Computed values

Formula; Space group; Theory; Remark; Result
SrCaAgSb (strontium calcium silver antimonide); F-43m; HSE; -; formation energy -0.73 eV/atom
intermetallic LaPt2Zn2; P4/mmm; MACE-MPA-0 (machine-learned potential); without LO-TO splitting; highest zone-center phonon 212 cm-1